First-principles data

SrMg<sub>2</sub>Ag<sub>3</sub> (space group P6/mmm) by r2SCAN -> volume 23 Å³/atom
LaCuO<sub>3</sub> (space group R-3c), biaxial ε<sub>∥</sub> = -1%, (10-10) plane by PBEsol -> lowest optical phonon at the zone centre (negative if imaginary) 64.84 cm⁻¹
WRuRhPt (space group Pmmm) by LDA -> density of states within about 0.2 eV of the Fermi level 0.803 states/eV per atom, mean Fermi velocity 3.809 10⁵ m/s
MgHf<sub>3</sub>N<sub>4</sub> (space group Pm-3m) by BEEF-vdW -> lowest optical phonon at the zone centre (negative if imaginary) 134.8 cm⁻¹
Ca<sub>4</sub>GeP (space group P4/mmm) by r2SCAN -> resistivity from phonons at 300 K (in the basal plane) 59.57 μΩ cm, resistivity from phonons at 300 K (along c) 46.57 μΩ cm, electron-phonon coupling constant λ 0.295, electrons' mean free path at 300 K 5.870 nm
InAs (space group P6<sub>3</sub>/mmc) by HSE06 -> density of states within about 0.4 eV of the Fermi level 0.334 states/eV per atom, highest zone-centre vibration of the computed cell 168.3 cm⁻¹
Re2Se3Te (space group P-6m2) by r²SCAN+rVV10 -> density of states within about 0.4 eV of the Fermi level 0.794 states/eV per atom
HfWVN3 (space group Imm2) by PBEsol+DMFT -> largest lasting moment of a d shell in the paramagnet 0.446 μB, largest instantaneous moment of a d shell 1.832 μB, mass enhancement of the quasiparticles 1.398
TlTaF<sub>6</sub> (space group R-3m) by PBEsol (remark: doubtful: two programs disagree under PBEsol) -> lowest optical phonon at the zone centre (negative if imaginary) -27.40 cm⁻¹
h-MgO (space group P6<sub>3</sub>/mmc), (11-20) in-plane biaxial strain of +1.5%, no out-of-plane cell relaxation by r2SCAN -> energy relative to the unstrained cell 4.397 meV/atom, mean in-plane stress, positive in tension 4.504 GPa
Sr2MnHgO2Se2 (space group Cm) by HSEsol -> magnetic moment 0.0 μB/atom
LuBS3 (space group C2/m) by TASK -> electron effective mass 0.73 m_e
HgZn<sub>4</sub>Se<sub>4</sub>Te (space group Imm2) by TM -> hole mass (harmonic mean over directions) 0.512 m_e
LaMnSbO<sub>6</sub> (space group P312), biaxial ε<sub>∥</sub> = -3%, (10-10) plane by mTASK -> largest spin moment on one atom 3.126 μB
Nb<sub>2</sub>AlC (space group R-3m), biaxial ε<sub>∥</sub> = +3%, (0001) plane by r²SCAN+D3(BJ) -> density of states within about 0.2 eV of the Fermi level 0.477 states/eV per atom, mean Fermi velocity 4.705 10⁵ m/s, energy relative to the unstrained cell 24.54 meV/atom, mean in-plane stress, positive in tension 8.907 GPa
Ba3Mg2Cu2As4 (space group P-3m1) by HSE06 -> formation energy -1.0 eV/atom
Al<sub>2</sub>SiS (space group I-42d) by r2SCAN -> volume 22 Å³/atom
V<sub>2</sub>PdN (space group R-3m) by PET-OMat-S (machine-learned potential) (remark: without LO-TO splitting) -> highest zone-center phonon 631 cm-1
BaAu2Ga2 (space group I4/mmm), +2.25% uniaxial strain along [001] by HSE12 (remark: without LO-TO splitting) -> highest zone-center phonon 161 cm-1
K<sub>2</sub>Li<sub>2</sub>SSe (space group P4mm) by BLYP (remark: without LO-TO splitting) -> highest zone-center phonon 370 cm-1
BaCdOPo (space group P6<sub>3</sub>mc), biaxial ε<sub>∥</sub> = +1.5%, (10-10) plane by PET-MAD-S 1.6 (machine-learned potential) -> volume 30 Å³/atom
Cs2PdH3Cl (space group Amm2) by AM05 -> volume 26 Å³/atom
TaBS (space group R-3m), at the lattice parameters of TaBSe by r²SCAN+D3(BJ) -> density of states within about 0.2 eV of the Fermi level 0.143 states/eV per atom
Mg<sub>3</sub>MnSe<sub>2</sub>Te<sub>2</sub> (space group R3m) by PBEsol+U+SOC (remark: not the ground state) -> computed band gap 0.6 eV
SrAg<sub>5</sub> (space group P6/mmm), biaxial ε<sub>∥</sub> = +3%, (11-20) plane by HSE06 (remark: doubtful) -> energy relative to the unstrained cell 9.545 meV/atom
Sc<sub>2</sub>SnSe<sub>4</sub> (space group C2/m) by HISS+SOC -> computed smallest direct gap 1.704 eV
Cd<sub>2</sub>Zn<sub>3</sub>S<sub>2</sub>Se<sub>3</sub> (space group Imm2) by PBEsol -> formation energy -0.7 eV/atom
Rb2NaInF6 (space group I4/m) by r2SCAN (remark: doubtful) -> hole mass (harmonic mean over directions) 3.350 m_e, shear modulus (Hill average) 25.45 GPa, Young's modulus (Hill average) 64.11 GPa, elastic constant C11 76.99 GPa, elastic constant C12 32.85 GPa
SSeTe2Zr2 (space group Pm) by HSE06+D3(BJ) -> density of states within about 0.2 eV of the Fermi level 0.093 states/eV per atom
V<sub>3</sub>Zn<sub>6</sub>Al<sub>2</sub>Ga (space group C2/m), biaxial ε<sub>∥</sub> = -2.25%, (001) plane by r2SCAN -> lowest optical phonon at the zone centre (negative if imaginary) 124.9 cm⁻¹
SrCu2SiS4 (space group I-42m) by MACE-MPA-0 (machine-learned potential) (remark: doubtful: it relaxed to a cell whose proportions differ from the given one's by over 8%) -> formation energy -0.9 eV/atom
SiC (space group Imm2) by PBEsol (remark: doubtful: the gap is so narrow that the bands may be crossed or inverted) -> computed smallest direct gap 0.670 eV [measured: SiC (3C, F-43m): smallest direct gap = 6.0 eV (298 K)]